Formula, Space group, Case, Functional, Remark, Result
the gas-phase dissociative ionization e⁻ + SiCl3(NiPr2) → SiCl3⁺ + NiPr2 + 2 e⁻, -, -, B2GP-PLYP-D3(BJ)//ωB97X-D3(BJ), not checked against measurements, 0 K thermochemical threshold energy 11.96 eV
tantalum, Im-3m, "under a constant hydrostatic tension of 2 GPa, in tension along [111], other stresses relaxed, stress and strain counted from the hydrostatic state", PBEsol, past the first instability in r2SCAN, true tensile stress at 20% strain 21.5 GPa; true tensile stress at 22.5% strain 23.6 GPa; true tensile stress at 25% strain 25.3 GPa; true tensile stress at 27.5% strain 26.8 GPa; true tensile stress at 30% strain 28.1 GPa; true tensile stress at 32.5% strain 28.7 GPa
adsorbate-free Si(001)-(2x1), -, "band of the bend of GeH bonded to Ge and two Si (2 modes per cell) at the reacting site after the step PH3(g) → PH2* + H* (at the two atoms of one dimer (bare Ge and bare Ge)), 2.4 nm² cell", PBEsol, the product may have lower forms, harmonic band position averaged over modes with intensities as weights 542 cm⁻¹
beta-silicon nitride, P63/m, "As_Si, net spin 1 μB at charge 0 and 0 μB at charge -1, in a metastable form at charge -1", HSE06, one charge is never the lowest (negative U), (0/-1) acceptor level above the valence band 3.43 eV; (0/-1) acceptor level below the conduction band 2.34 eV
amorphous InGaZnO4, -, "O atom (bonded to 1 In, 1 Ga and 2 Zn; 3.25 Å from the defect) at an O vacancy (charge +2; the missing O was bonded to 1 In and 2 Zn; nearest metals In at 2.2 Å, Zn at 2.4 Å, Zn at 2.5 Å, Ga at 2.7 Å and Ga at 2.8 Å)", r2SCAN, "not checked against measurements; a learned potential made the glass; without the cell's charged background, about 0.2 eV higher per unit of positive charge; with the core hole its sign may differ", "initial-state O 1s core-level binding energy shift relative to the O average in the defect-free film 0.91 eV; O 1s binding energy shift in the initial-state approximation, relative to the same atom without the defect 0.37 eV"
bixbyite indium oxide, Ia-3, "Hf_In, C2-symmetric In site, charge +1, no free-carrier scattering, 1e20 defects/cm³", r²SCAN + T-matrix and Boltzmann transport, this method missed its lab check on dopants that give free carriers; the defect's scattering is probably a little low, average inverse phonon lifetime due to defects at 0.5 THz 0.0068 ns⁻¹; average inverse phonon lifetime due to defects at 1 THz 0.12 ns⁻¹; average inverse phonon lifetime due to defects at 1.5 THz 0.70 ns⁻¹; average inverse phonon lifetime due to defects at 2 THz 2.7 ns⁻¹; average inverse phonon lifetime due to defects at 3 THz 16 ns⁻¹; average inverse phonon lifetime due to defects at 4 THz 25 ns⁻¹
aqueous cleavage of the Ga-O bond of [Ga(H2O)5-OH2]³⁺ by water, -, "3 further explicit waters, in pure water, water exchange", LC-ωPBE-D3(BJ)/SMD//B3LYP-D4, this method missed its lab check; continuum solvation is poor at so high a charge; ωB97M-V's barriers on metals are below measured ones, "free energy of activation ΔG_act (25 °C, max. rise from reactants or any prior minimum) 47.6 kJ mol⁻¹; log₁₀(k_TST/s⁻¹) per bond (pure H₂O, 25 °C) 4.5"
the gas-phase dissociative electron attachment e⁻ + iPrCp → C8H10 (SMILES CC(C)C1=CC=C[C]1) + H⁻, -, parent molecule: isopropylcyclopentadienyl radical, ωB97M-V//ωB97X-D3(BJ), not checked against measurements, 0 K thermochemical threshold energy 4.12 eV
gas-phase reaction CH3C(O)OH + Si(OH)3(Si(OH)3) → SiH(OH)3 + Si(OH)3(OC(O)(CH3)), -, "second reactant: a molecular model of an oxygen vacancy, which is an Si-Si bond; surface modeled: silica", ωB97M-V//ωB97X-D3(BJ), not checked against measurements, "enthalpy of activation at 298 K (singlet pathway, from separated reactants) 104.8 kJ mol⁻¹"
"Ru (0001), bare", -, "H2O adsorbed on a full inhibitor layer of hexafluoroacetylacetone (enol) (bound by Hhfac → C5HO2F6* + ½ H2; 2.5 per nm²), 1.57 nm² cell, gas at 10 Pa", transition-state theory on r²SCAN+rVV10, this method missed its lab check on layers' densities and losses; includes a rearrangement of the surface, "lg θeq for molecular adsorption at 250 °C, with no reactions considered -5.7"
"H–Zn pair (neutral atoms, isolated)", -, "lowest electronic state found, head-on collision, by centre-of-mass energy", scalar-relativistic CCSD(T), not checked against measurements, minimum interatomic separation R_min in a collision at 1000 eV 0.1608 Å; minimum interatomic separation R_min in a collision at 3000 eV 0.0812 Å
amorphous SiO2 with 4.1 OH per nm², -, -, r²SCAN on r²SCAN+rVV10 geometries, "one small patch, and a learned potential made the glass; the surface is metastable, as it has a lower form", "electronic relative permittivity at the centre of a thin slab, normal to its plane 2.3"
the gas-phase reaction Mg(NHMe)2 → MgH(NHMe) + HN=CH2, -, -, ωB97M(2)//PBE0-D3(BJ), not checked against measurements; the saddle lies below the separated products, single-step enthalpy barrier at 298 K 135.8 kJ mol⁻¹
free-standing (101) slab of polar orthorhombic (Pca21) HfO2 with 8 cation layers, -, "polar axis c, at +1.5% biaxial strain, with 1 × (OH⁻ added on the positive face and H⁺ added on the negative face) per 37 Å² cell", r²SCAN+rVV10, not checked against measurements, average cation Bader charge in cation layer 1 (counted from the positive polar surface) 2.62 e; average cation Bader charge in cation layer 2 (counted from the positive polar surface) 2.63 e; average cation Bader charge in cation layer 3 (counted from the positive polar surface) 2.66 e; average cation Bader charge in cation layer 4 (counted from the positive polar surface) 2.66 e; average cation Bader charge in cation layer 5 (counted from the positive polar surface) 2.67 e; average cation Bader charge in cation layer 6 (counted from the positive polar surface) 2.66 e
non-crystalline Al2O3 with 7.2 surface OH groups per square nanometer, -, "reaction HfCp(OMe)3 → Hf(C5H5)(OMe)2* + OMe* (HfCp(OMe)3 = (cyclopentadienyl)trimethoxohafnium), 1.11 nm² cell, gas at 10 Pa", transition-state theory on r²SCAN+rVV10, this method missed its lab check on sticking probabilities; a lower path may exist; crowded by its periodic images; one patch of a glass that a learned potential made; the slab has a lower form; with estimated vibrations, "lg(A/s⁻¹) for the forward reaction of the adsorbed reactant, T = 250 °C 13.1; log10 of the first-order rate constant for reaction of the adsorbed species, in s⁻¹, at 250 °C 7.6"
"one Rh atom on free-standing pristine monolayer 1H-MoS2, at 6% biaxial tension", -, "where it lands, in a periodic sheet of 81 atoms", HSE06+rVV10 on r²SCAN+rVV10 geometries, -, energy of the highest occupied state referenced to the atom-side vacuum level -5.80 eV; lowest unoccupied level relative to vacuum on the atom side -5.11 eV
Si-H oxidation of SiH2F-H by HO2⁻(aq), -, "3 further explicit waters, etchant at 1 mol/L, multistep oxidation", ωB97M-V/SMD//B3LYP-D4, this method missed its lab check, "relative Gibbs energy of the pre-reactive complex (25 °C, separated reactants as zero) 28.7 kJ mol⁻¹; free energy ΔG of the reaction intermediate referenced to infinitely separated reactants (adduct, 25 °C) -35.8 kJ mol⁻¹; Gibbs free energy of the product complex relative to the separated reactants at 25 °C -461.7 kJ mol⁻¹"
SiClOH adsorbed on Si-terminated tetragonal WSi2(112), -, -, RPBE//rev-vdW-DF2, the same calculation in rev-vdW-DF2 missed its lab check, "reaction energy of formation from gaseous H2O, SiH4, HCl and H2 -1.52 eV"
"CH3Cl–NiSi(010) adsorption system (nickel/silicon surface termination, Miller indices in the b < a < c setting)", -, -, detailed balance with unit sticking on optB88-vdW//rev-vdW-DF2, the same calculation in rev-vdW-DF2 missed its lab check on binding energies, "desorption rate constant at 200 °C, log10(k/s⁻¹) 11.1; desorption rate constant at 300 °C, log10(k/s⁻¹) 11.7; desorption rate constant at 400 °C, log10(k/s⁻¹) 12.0"
wurtzite gallium nitride, P63mc, "F_i, charge -1, C3v symmetry, local vibrational mode: the highest of 4 found about its light atoms, mostly of atoms other than the defect's F", HSE06 at r²SCAN's lattice, further local modes may be missing, harm. freq. 815 cm⁻¹
cleavage of the Si-N bond in Si(OH)3-NH2 (Si3N4 cluster model) by aqueous HF in the presence of H3PO4, -, "3 further explicit waters, etchant at 1 mol/L, its parts already together, associative path", r²SCAN-D4/SMD//B3LYP-D4, this method missed its lab check, "relative Gibbs energy of the pre-reactive complex (25 °C, separated reactants as zero) -18.5 kJ mol⁻¹; relative Gibbs energy of TS1 (Si-F bond forming and H transfer, 25 °C, separated reactants taken as zero) -10.8 kJ mol⁻¹; free energy ΔG of the reaction intermediate referenced to infinitely separated reactants (adduct, 25 °C) -53.6 kJ mol⁻¹; free energy of the second transition state (Si–N bond breaking) relative to the isolated reactants at 25 °C -27.1 kJ mol⁻¹; Gibbs free energy of the product complex relative to the separated reactants at 25 °C -89.8 kJ mol⁻¹"
zinc-blende gallium arsenide, F-43m, "interstitial Al (Al_i) diffusion, path: the lowest for long-range travel, charge +3", r2SCAN, this method missed its lab check, "ΔVm (> 0 if the migration barrier rises under compression) 0.4 Å^3; ∂Em/∂ε_biax in the (001) plane, tensile strain positive -2 meV/%; lowest (signed) strain coefficient of the migration energy among orientations, under uniaxial tension along [110] -5 meV/%; maximum strain derivative of the migration barrier over orientations, uniaxial stress along [110] (tensile strain positive) 3 meV/%"
zinc-blende ZnSe, F-43m, "interstitial Mo, with the pure elements as reservoirs", HSE06, a lower state may be missing; a hybrid suits this metal reservoir poorly; not checked against measurements, midgap formation energy 3.69 eV; most stable charge state with the Fermi level at midgap 2 e; E_form at the VBM (q = +3) 0.69 eV; E_form at the VBM (q = +2) 1.27 eV; E_form at the VBM (q = +1) 2.62 eV; E_form at the VBM (q = 0) 4.79 eV
conversion of adsorbed AlH3 and adsorbed ScCl3 into adsorbed AlH3Cl and adsorbed ScCl2 on Al/Sc-terminated Al3Sc(111), -, -, optB88-vdW//rev-vdW-DF2, "the same calculation in rev-vdW-DF2 missed its lab check; the saddle is only one stage's, and another may be higher; DFT didn't follow the whole path; the top lies below the separated reactants or products", energy barrier measured from the isolated adsorbed reactants 0.64 eV